Calculated properties

Task: estimate the r2SCAN+rVV10 result for Ag$_{2}$HgSiSe$_{3}$S in Cm, no. 8.
Answer: volumetric mass density 6.11 g/cm^3, energy relative to competing phases 42 meV per atom and cohesive energy of the solid 3.20 eV atom⁻¹

Q: What does r2SCAN give for MgPt$_{2}$Zn$_{4}$ in P4$_{2}$/mnm, no. 136?
A: The Fermi velocity (RMS average) is 8.35 10⁵ m/s, the plasma frequency along the a axis is 5.88 eV, the b-axis plasma frequency is 5.88 eV and the intraband plasma frequency for c-axis polarisation is 7.71 eV.

Task: estimate the r2SCAN+rVV10 result for K$_{2}$AgRhCl$_{6}$ in P$\bar{3}$m1, no. 164.
Answer: magnetic moment per atom 0.00 μB/atom

Task: estimate the r2SCANh result for Nb$_{2}$O$_{4}$F in P2$_{1}$/c, no. 14.
Answer: mean atomic volume 14.3 Å³ per atom